{"compound": "Si–Ru pair (neutral atoms, isolated)", "system": "putative electronic ground state", "method": "scalar-relativistic r2SCAN", "energy of the next electron configuration found above the lowest (0.3 Å apart) [eV]": 0.84, "energy of the next electron configuration found above the lowest (0.35 Å apart) [eV]": 0.52, "energy of the next electron configuration found above the lowest (0.4 Å apart) [eV]": 0.05, "energy of the next electron configuration found above the lowest (0.45 Å apart) [eV]": 0.18, "energy of the next electron configuration found above the lowest (0.5 Å apart) [eV]": 0.16, "energy of the next electron configuration found above the lowest (0.6 Å apart) [eV]": 0.45}
{"compound": "Cd–Ta pair (neutral atoms, isolated)", "system": "putative electronic ground state", "method": "scalar-relativistic r2SCAN", "energy of the next electron configuration found above the lowest (2.4 Å apart) [eV]": 0.01, "energy of the next electron configuration found above the lowest (2.6 Å apart) [eV]": 0.07, "energy of the next electron configuration found above the lowest (2.8 Å apart) [eV]": 0.05}
{"compound": "Zr–Sn pair (neutral atoms, isolated)", "system": "putative electronic ground state", "method": "scalar-relativistic r2SCAN", "energy of the next electron configuration found above the lowest (0.3 Å apart) [eV]": 0.09, "energy of the next electron configuration found above the lowest (0.35 Å apart) [eV]": 0.16, "energy of the next electron configuration found above the lowest (0.4 Å apart) [eV]": 0.22, "energy of the next electron configuration found above the lowest (0.45 Å apart) [eV]": 0.64, "energy of the next electron configuration found above the lowest (0.6 Å apart) [eV]": 0.02, "energy of the next electron configuration found above the lowest (0.7 Å apart) [eV]": 0.28}
{"compound": "Na–Sb pair (neutral atoms, isolated)", "system": "putative electronic ground state", "method": "scalar-relativistic r2SCAN", "energy of the next electron configuration found above the lowest (2.2 Å apart) [eV]": 0.19, "energy of the next electron configuration found above the lowest (2.4 Å apart) [eV]": 0.43, "energy of the next electron configuration found above the lowest (2.6 Å apart) [eV]": 0.59}
{"compound": "an isolated pair of neutral N and Sn atoms", "system": "lowest electronic state found", "method": "scalar-relativistic r2SCAN", "energy of the next electron configuration found above the lowest (0.45 Å apart) [eV]": 0.29, "energy of the next electron configuration found above the lowest (0.7 Å apart) [eV]": 0.01, "energy of the next electron configuration found above the lowest (0.8 Å apart) [eV]": 0.68, "energy of the next electron configuration found above the lowest (0.9 Å apart) [eV]": 0.48, "energy of the next electron configuration found above the lowest (1 Å apart) [eV]": 0.45, "energy of the next electron configuration found above the lowest (1.8 Å apart) [eV]": 0.31}
{"compound": "an isolated pair of neutral Ru and I atoms", "system": "lowest electronic state found", "method": "scalar-relativistic r2SCAN", "energy of the next electron configuration found above the lowest (0.35 Å apart) [eV]": 0.53, "energy of the next electron configuration found above the lowest (0.45 Å apart) [eV]": 0.09, "energy of the next electron configuration found above the lowest (0.5 Å apart) [eV]": 0.25, "energy of the next electron configuration found above the lowest (0.6 Å apart) [eV]": 0.27, "energy of the next electron configuration found above the lowest (0.7 Å apart) [eV]": 0.28, "energy of the next electron configuration found above the lowest (0.8 Å apart) [eV]": 0.65}
{"compound": "Fe–Mo pair (neutral atoms, isolated)", "system": "putative electronic ground state", "method": "scalar-relativistic r2SCAN", "energy of the next electron configuration found above the lowest (2 Å apart) [eV]": 0.23}
{"compound": "P–Au pair (neutral atoms, isolated)", "system": "putative electronic ground state", "method": "scalar-relativistic r2SCAN", "energy of the next electron configuration found above the lowest (1 Å apart) [eV]": 0.29}
{"compound": "Tc–Ta pair (neutral atoms, isolated)", "system": "putative electronic ground state", "method": "scalar-relativistic r2SCAN", "energy of the next electron configuration found above the lowest (0.4 Å apart) [eV]": 0.60, "energy of the next electron configuration found above the lowest (0.45 Å apart) [eV]": 0.34, "energy of the next electron configuration found above the lowest (0.5 Å apart) [eV]": 0.31, "energy of the next electron configuration found above the lowest (0.6 Å apart) [eV]": 0.23, "energy of the next electron configuration found above the lowest (0.7 Å apart) [eV]": 0.04, "energy of the next electron configuration found above the lowest (0.8 Å apart) [eV]": 0.23}
{"compound": "Kr–W pair (neutral atoms, isolated)", "system": "putative electronic ground state", "method": "scalar-relativistic r2SCAN", "energy of the next electron configuration found above the lowest (2 Å apart) [eV]": 0.36, "energy of the next electron configuration found above the lowest (2.2 Å apart) [eV]": 0.15, "energy of the next electron configuration found above the lowest (2.4 Å apart) [eV]": 0.50, "energy of the next electron configuration found above the lowest (2.6 Å apart) [eV]": 0.69, "energy of the next electron configuration found above the lowest (2.8 Å apart) [eV]": 0.77, "energy of the next electron configuration found above the lowest (3 Å apart) [eV]": 0.77}
{"compound": "Br–Rh pair (neutral atoms, isolated)", "system": "putative electronic ground state", "method": "scalar-relativistic r2SCAN", "energy of the next electron configuration found above the lowest (0.3 Å apart) [eV]": 0.91, "energy of the next electron configuration found above the lowest (1 Å apart) [eV]": 0.17, "energy of the next electron configuration found above the lowest (1.1 Å apart) [eV]": 0.14, "energy of the next electron configuration found above the lowest (1.2 Å apart) [eV]": 0.51, "energy of the next electron configuration found above the lowest (1.3 Å apart) [eV]": 0.89, "energy of the next electron configuration found above the lowest (1.5 Å apart) [eV]": 0.97}
{"compound": "Mn–Rb pair (neutral atoms, isolated)", "system": "putative electronic ground state", "method": "scalar-relativistic r2SCAN", "energy of the next electron configuration found above the lowest (3.25 Å apart) [eV]": 0.07, "energy of the next electron configuration found above the lowest (3.5 Å apart) [eV]": 0.27}
{"compound": "V–As pair (neutral atoms, isolated)", "system": "putative electronic ground state", "method": "scalar-relativistic r2SCAN", "energy of the next electron configuration found above the lowest (1.6 Å apart) [eV]": 0.33, "energy of the next electron configuration found above the lowest (1.8 Å apart) [eV]": 0.82, "energy of the next electron configuration found above the lowest (2 Å apart) [eV]": 0.71}
{"compound": "Al–Re pair (neutral atoms, isolated)", "system": "putative electronic ground state", "method": "scalar-relativistic r2SCAN", "energy of the next electron configuration found above the lowest (1.3 Å apart) [eV]": 0.40, "energy of the next electron configuration found above the lowest (1.4 Å apart) [eV]": 0.51, "energy of the next electron configuration found above the lowest (1.5 Å apart) [eV]": 0.95, "energy of the next electron configuration found above the lowest (2 Å apart) [eV]": 0.91, "energy of the next electron configuration found above the lowest (2.2 Å apart) [eV]": 0.36}
{"compound": "Ne–Fe pair (neutral atoms, isolated)", "system": "putative electronic ground state", "method": "scalar-relativistic r2SCAN", "energy of the next electron configuration found above the lowest (1.8 Å apart) [eV]": 0.27, "energy of the next electron configuration found above the lowest (2 Å apart) [eV]": 0.19, "energy of the next electron configuration found above the lowest (2.2 Å apart) [eV]": 0.16, "energy of the next electron configuration found above the lowest (2.4 Å apart) [eV]": 0.14, "energy of the next electron configuration found above the lowest (2.6 Å apart) [eV]": 0.10, "energy of the next electron configuration found above the lowest (2.8 Å apart) [eV]": 0.06}
{"compound": "Li–Be pair (neutral atoms, isolated)", "system": "putative electronic ground state", "method": "scalar-relativistic r2SCAN", "energy of the next electron configuration found above the lowest (1.1 Å apart) [eV]": 0.46, "energy of the next electron configuration found above the lowest (1.2 Å apart) [eV]": 0.11, "energy of the next electron configuration found above the lowest (1.3 Å apart) [eV]": 0.25, "energy of the next electron configuration found above the lowest (1.4 Å apart) [eV]": 0.58, "energy of the next electron configuration found above the lowest (1.5 Å apart) [eV]": 0.87, "energy of the next electron configuration found above the lowest (1.6 Å apart) [eV]": 0.63}